Computed values

| Formula | Space group | Theory | Result |
|---|---|---|---|
| RhTi2V | P4/mmm, tetragonal | PET-OMat-S (machine-learned potential) | volume 14.9 Å³ per atom |
| Sc2NiAg | Fm-3m | PBEsol+SOC | density of states within about 0.2 eV of the Fermi level 0.777 states/eV per atom |